Calculated properties

1. Ca6Cd2N (Fm-3m), -0.5% biaxial strain in the (111) plane: PBEsol+D3(BJ) density of states within about 0.2 eV of the Fermi level 0.837 states/eV per atom
2. MoPt3 (Pm-3m), -0.75% biaxial strain in the (001) plane: HSE06 density of states within about 0.2 eV of the Fermi level 0.539 states/eV per atom, spin polarisation near the Fermi level 72.66 %, largest spin moment on one atom 1.885 μB
3. Zr2Ir2Al3Ga (Cm): LDA density of states within about 0.2 eV of the Fermi level 0.502 states/eV per atom
4. Pt2Nb (Fd-3m): WC density of states within about 0.2 eV of the Fermi level 1.134 states/eV per atom
5. CuPtBa2Sb2 (P-6m2): optB86b-vdW+SOC density of states within about 0.2 eV of the Fermi level 0.457 states/eV per atom
6. Ni3Sn-type InNi3: r2SCAN+rVV10 density of states within about 0.2 eV of the Fermi level 0.840 states/eV per atom, spin polarisation near the Fermi level -61.52 %, largest spin moment on one atom 0.325 μB
7. Fe4Co3Ni (Pmmm): GAM density of states within about 0.2 eV of the Fermi level 0.869 states/eV per atom, spin polarisation near the Fermi level -68.47 %, largest spin moment on one atom 3.016 μB
8. CoRu4Zr5 (P4/mmm): LDA (remark: doubtful) density of states within about 0.2 eV of the Fermi level 0.495 states/eV per atom
9. Fe2WV2 (R-3m): PBEsol density of states within about 0.2 eV of the Fermi level 0.674 states/eV per atom, spin polarisation near the Fermi level 10.25 %, shear modulus (Hill average) 112.4 GPa, Young's modulus (Hill average) 289.9 GPa, elastic constant C11 392.1 GPa, elastic constant C12 156.3 GPa
10. TaSe2 (tantalum(IV) selenide) (Fmm2), -2% biaxial strain in the (010) plane: HSEsol+SOC density of states within about 0.2 eV of the Fermi level 0.485 states/eV per atom, mean Fermi velocity 3.946 10⁵ m/s
11. GaFe3Mg2 (R-3m): LDA density of states within about 0.2 eV of the Fermi level 0.979 states/eV per atom, spin polarisation near the Fermi level -43.11 %, largest spin moment on one atom 2.060 μB
12. CoRu4V5 (P4/mmm), -2.25% biaxial strain in the (001) plane, other dimensions held: PBEsol (remark: doubtful: the average over energy may be far from the value at the Fermi level itself, and can even change the other way) density of states within about 0.2 eV of the Fermi level 1.294 states/eV per atom